Computed values

Calculations on HfTaNbAu [#216] with PBEsol yield a calculated electronic band gap of 0.0 eV.